At the SOGGA level, La₃AuN₃ [P4/mmm] shows a calculated band-gap energy of 0.00 eV.